DFT results

| compound | case | method | remark | result |
|---|---|---|---|---|
| gaseous W(CO)4(PMe3)⁺ | doublet, cation of: tetracarbonyl(trimethylphosphine)tungsten | ωB97X-D3(BJ) | - | shortest W-C distance (center to ligand) 1.990 Å; longest W-C distance (center to ligand) 2.107 Å; W-P distance 2.509 Å; smallest C-W-C angle 90 degrees; largest C-W-C angle 177 degrees; smallest C-W-P angle 89 degrees |
| 2-atom Ir nucleus on F-covered α-Al$_{2}$O$_{3}$(0001) with an areal density of 15.3 bridging F atoms per nm² | lowest flat-lying form | r2SCAN+rVV10 | - | shortest Ir-Ir distance within the cluster 2.18 Å; shortest distance to a surface F atom 3.28 Å; net Bader charge on the cluster 0.05 e; net Hirshfeld spin moment on the cluster 4.0 μB; adhesion energy against the free cluster frozen in this shape (positive if bound) 0.29 eV |
| Ru(0001)/w-Al$_{0.67}$Sc$_{0.33}$N(0001)/Ru(0001) junction in short circuit | 8 cation planes thick, ordered alloy with zigzag chains of the rarer cation, hcp Ru strained to fit the film, abrupt single-domain model, polarized from bottom to top, with one N moved from the film's outermost layer into the electrode at the top interface, one per 83 Å², neutral cell | LDA on r2SCAN+rVV10 geometries | not checked against measurements | energy to move that N into the electrode 2.63 eV |
| gaseous cyclo[C(CO)CHCHCHCH] | 10 Pa in 100 Pa of N2 | unimolecular rate theory on PBE0-D3(BJ) | the same calculation in ωB97M-V missed its lab check on main-group rates; faster routes may be missing; the fastest channel needs a change of spin, so may be far slower | log10 of an upper bound on the total one-step unimolecular decomposition rate in s⁻¹ (100 °C) -27.0; log10 of an upper bound on the total one-step unimolecular decomposition rate in s⁻¹ (200 °C) -17.4; log10 of an upper bound on the total one-step unimolecular decomposition rate in s⁻¹ (300 °C) -11.1; log10 of an upper bound on the total one-step unimolecular decomposition rate in s⁻¹ (400 °C) -6.7; temperature at which an upper bound on the total one-step unimolecular decomposition rate reaches 0.01 s⁻¹ 560 °C |
| Mo in place of Cu at a Σ5 symmetric tilt grain boundary in FCC Cu (boundary plane (210), tilt axis [001]) | one Mo atom per 0.14 nm² of boundary, pulled along its normal at 0 K with the lateral lattice held, 30-site bicrystal 3.6 Å across at its narrowest with boundaries 12 Å apart, strain counted from the clean bicrystal's length, tension positive | DFT (r2SCAN) | - | normal stress (at 18% strain) 19.0 GPa; normal stress (at 21% strain) 20.2 GPa; normal stress (at 24% strain) 20.9 GPa; normal stress (at 25.5% strain) 21.1 GPa; normal stress (at 26.25% strain) 21.1 GPa |
| a parallel bilayer of GaSe-type AlSe sliding from AbbA BccB to AbbA CaaC stacking | sites lettered from the bottom, anions in capitals | optB86b-vdW | not checked against measurements | lattice constant (fixed at the lone layer's) 3.750 Å; change in the electrostatic potential step (vacuum above minus below) 2.2 mV; switchable 2D polarization (half the magnitude of the change in the vertical dipole per area) 0.010 pC/m; 2D elastic constant C11 of one layer 75.1 N/m; 2D elastic constant C12 of one layer 18.1 N/m |
| SiO$_{2}$(101) (α-cristobalite, 4.9 single silanols/nm²) | band of the antisymmetric Al-Cl stretch of Cl bonded to Al (mixed with the Al-O stretch of OH bonded to Al and Si; one mode per cell) at the reacting site after the step O-SiMe3* + AlCl3 → O-AlCl2* + SiMe3Cl (earlier: SiMe3(NMe2) binds at O-H and loses NMe2 as HNMe2), 1.6 nm² cell | r2SCAN+rVV10 | such values missed their lab check in r2SCAN+rVV10; the product may have lower forms; less sure, as it couples to atoms that were held | harmonic wavenumber 547 cm-1; harmonic wavenumber with D in place of H 556 cm-1 |
| surface reaction Si$_{3}$H$_{8}$* + Br* → SiH$_{3}$SiH$_{2}$SiH$_{2}$* + HBr* on an Mo/Si-terminated tetragonal MoSi$_{2}$(110) slab | - | optB88-vdW//rev-vdW-DF2 | not checked against measurements; an adsorbate has partly split; a bond is so stretched that an adsorbate may be little more than its pieces | reaction energy (each species adsorbed separately) 1.21 eV |
| single Bi atom adsorbed at an A-type, square-microfaceted step of Au(111) | - | DFT (PBEsol) | the same calculation in r2SCAN+rVV10 missed its lab check on barriers | hopping barrier on the upper terrace 0.141 eV; hopping barrier along the step's foot 0.550 eV; barrier for descending the step by a hop, from its upper edge 0.481 eV; Ehrlich-Schwoebel barrier by a hop (descent saddle less terrace saddle) 0.141 eV; barrier for descending the step by exchange, from its upper edge 0.091 eV; Ehrlich-Schwoebel barrier by exchange (descent saddle less terrace saddle) -0.248 eV |
| diamond (Fd-3m) with As on 0.781% of the C sites (1.4×10²¹ cm⁻³) | periodic array of neutral dopants, at the undoped r2SCAN lattice, no spin-orbit coupling | LAK on r2SCAN geometries | not checked against measurements | number of free electrons per dopant 1 |
| Si$_{2}$H$_{6}$* → SiH$_{3}$SiH$_{2}$* + H*, Ru(10-15), 2.4 Me-amd nm⁻² precoverage | 1.69 nm² cell, Me-amd: N,N'-dimethylacetamidinate | harmonic transition-state theory on rev-vdW-DF2 | this method missed its lab check on clean surfaces' barriers; an adsorbate has partly split; an adsorbed state may be short-lived; it may split as it lands | log10 of the forward rate constant in s⁻¹ (200 °C) 13.0; log10 of the forward rate constant in s⁻¹ (300 °C) 13.1; log10 of the forward rate constant in s⁻¹ (400 °C) 13.1 |
| reaction Mo(PhEt)2* → Mo(PhEt)* + PhEt* on Mo(111) | PhEt: ethylbenzene | rev-vdW-DF2 | - | Mo-C distance in the transition state (breaking bond) 2.90 Å; magnitude of the transition state's imaginary frequency (rigid slab) 71 cm-1; net Bader charge on the adsorbate in the transition state -1.13 e; zero-point correction to the forward barrier 0.00 eV |